Computed values

1. AlZnY4, (101) film, about 10 Å thick: vdW-DF-cx density of states within about 0.2 eV of the Fermi energy 1.275 states/eV per atom
2. Sn4PtIr [P4/mmm], (101) face, 3.7 Å film: SCAN+rVV10 (remark: doubtful) density of states within about 0.2 eV of the Fermi energy 0.539 states/eV per atom